Simulation summary

| formula | space group | system | functional | result |
|---|---|---|---|---|
| Sn2GeSi | Pmm2 | -1% (001) biaxial strain | GFN1-xTB (tight binding) | average volume per atom 27.4 Å³/atom |
| AlGa2PSb2 | P3m1 | +1.5% (0001) biaxial strain | DFT (r2SCAN) | relative change in the (0001) interplanar spacing -0.687 % |
| Sn2RbCsCl6 | P4/mmm | - | PW91 | calculated band gap 0.64 eV |
| In2SeS | Pm | +1.2% (001) biaxial strain | PBE+D3(BJ) | lattice parameter a 6.933 angstrom; cell length b 4.007 angstrom; c 16.38 angstrom; calculated density 5.020 g/cm³; ⟨dNN⟩ 2.594 angstrom; shortest S–X distance (X in the first shell) 2.549 angstrom |